First-principles data

According to PBEsol on rescaled r²SCAN geometries, (0001) cleavage through a layer of substitutional Nb on Ru sites in elemental ruthenium (P6$_{3}$/mmc, #194) (3.95 Nb per nm² or 1 per 4 primitive cells of the plane, neutral cell, cut between atomic planes 2.13 Å apart) (remark: not checked against measurements) has a relaxed work of separation (both faces together) of 5.96 J/m².